Simulation summary

[the Bethe-Salpeter equation (on r2SCAN's bands)] SiH₂ in Pnma: S1 exciton binding energy (BSE) = 0.861 eV, first bright exciton energy above S1 = 11 meV, first bright exciton's total oscillator strength = 10.76 per nm³, oscillator strength of the first bright exciton along its strongest polarization direction = 32.3 per nm³, ΔEST = 281.9 meV
[rev-vdW-DF2] SbF3 in Pnma: density = 4.53 g cm⁻³ [observed: SbF3 (orthorhombic, Ama2): density = 4.379 g/cm³ (294 K)]